Computed values

## CdZn2Te3 (space group Cc)
HSE06 hybrid DFT results
computed smallest direct band-gap energy E_g,dir: 2.01 eV

## Sc3BO6 (space group Pnma)
DD-RSH-CAM results
computed minimum direct energy gap less the fundamental gap with the dielectric-dependent range-separated hybrid DD-RSH-CAM: 0.22 eV

## Sc4NiRh (space group I422), (112) surface
r2SCAN meta-GGA results
surface formation energy: 1.49 J m⁻²

## CuGa2AsS2 (space group I-4m2)
r²SCAN+rVV10 results
phononic thermal conductivity κ_ph parallel to the crystallographic a axis at room temperature from the BTE at the r2SCAN level: 12.95 W/mK
lattice thermal cond. κ_latt ∥ b (T = 300 K, r2SCAN, Boltzmann eq.): 12.95 W/mK
lattice thermal conductivity κ_L in the c direction at room temperature from the phonon BTE with the r2SCAN functional: 8.64 W/mK
phonon MFP at 50% of cumulative κ_L at room temperature from the Boltzmann transport equation with r2SCAN: 166.6 nm
isotopically pure average lattice thermal conductivity at room temperature (r2SCAN, BTE): 11.61 W/mK
four-phonon contribution to the total scattering rate of heat-carrying phonons at room temperature (BTE, r2SCAN): 13.5 %

## α-Ta2C (space group P-3m1)
r2SCAN meta-GGA results
modulus of elasticity in shear: 149 GPa
tensile modulus: 378 GPa

## Fe5Co6Al (space group Immm)
r2SCAN meta-GGA results
volume per atom: 11.4 Å³/atom

## Ir2MnGa (space group Fm-3m)
r2SCAN meta-GGA results
computed VBM–CBM gap: 0.00 eV

## Tb2TeS2 (space group Pnma)
HSE06 hybrid DFT results
remark: 4f levels left out
computed VBM–CBM gap: 0.68 eV

## FeIn3 (space group P4_2/mnm)
HSE06 hybrid DFT results
computed VBM–CBM gap: 0.00 eV

## NaMnCl3 (space group R-3), (02-21) surface
r²SCAN+U+rVV10 results
surface formation energy: 0.37 J m⁻²

## hexagonal cobalt monoxide
r²SCAN+U results
density: 5.21 g cm⁻³
energy relative to competing phases: -72 meV per atom
experimental value: CoO (NaCl structure, Fm-3m): density = 6.438 g/cm³

## Cr5SiB2 (space group I4/mcm)
DFT (PBEsol) results
modulus of elasticity in shear: 170 GPa
tensile modulus: 422 GPa